Computed values

At the r2SCAN+rVV10 level, CuTaTe3 (#62) shows an average Bader volume of Cu of 15.1 Å3, an average Bader volume of Ta of 15.5 Å3 and an average Bader volume of Te of 33.5 Å3.
According to r2SCAN+rVV10, C16H12FIO2S (P-1) has an average Bader volume of C of 10.5 Å3, an average Bader volume of H of 6.5 Å3, an average Bader volume of O of 15.7 Å3, an average Bader volume of S of 16.0 Å3, an average Bader volume of I of 48.4 Å3 and an average Bader volume of F of 15.7 Å3.
At the r²SCAN level, BaNb2O4 (#57) shows an average Bader volume of Ba of 25.8 Å3, an average Bader volume of Nb of 11.5 Å3 and an average Bader volume of O of 12.8 Å3.
At the r²SCAN level, Sc5TaCo6 (#71) shows an average Bader volume of Sc of 10.6 Å3, an average Bader volume of Ta of 15.8 Å3 and an average Bader volume of Co of 19.0 Å3.
According to r²SCAN, Gd2RhAl3 (#194) has an average Bader volume of Gd of 18.6 Å3, an average Bader volume of Rh of 30.1 Å3 and an average Bader volume of Al of 16.4 Å3.
According to r²SCAN, InRh3O6 (Cmmm) has an average Bader volume of In of 12.0 Å3, an average Bader volume of Rh of 13.0 Å3 and an average Bader volume of O of 10.3 Å3.
According to r²SCAN, MnRhCu2 (P4/mmm) has an average Bader volume of Mn of 10.6 Å3, an average Bader volume of Rh of 16.7 Å3 and an average Bader volume of Cu of 11.9 Å3.
At the r²SCAN level, samarium phosphate (SmPO4) (#14) shows an average Bader volume of Sm of 14.7 Å3, an average Bader volume of P of 2.7 Å3 and an average Bader volume of O of 13.5 Å3.
According to r²SCAN, NiRhZnAl (#216) has an average Bader volume of Ni of 13.7 Å3, an average Bader volume of Rh of 19.9 Å3, an average Bader volume of Zn of 10.7 Å3 and an average Bader volume of Al of 5.7 Å3.
At the r²SCAN level, Au3Sn2Bi (#11) shows an average Bader volume of Au of 24.8 Å3, an average Bader volume of Sn of 21.3 Å3 and an average Bader volume of Bi of 26.3 Å3.
At the r2SCAN+rVV10 level, C13H10ClNO3S (P-1) shows an average Bader volume of C of 10.2 Å3, an average Bader volume of H of 5.6 Å3, an average Bader volume of O of 17.2 Å3, an average Bader volume of N of 13.6 Å3, an average Bader volume of S of 5.7 Å3 and an average Bader volume of Cl of 30.2 Å3.
According to r²SCAN, Na6CdF12 (#148) has an average Bader volume of Na of 8.3 Å3, an average Bader volume of Cd of 13.4 Å3 and an average Bader volume of F of 16.4 Å3.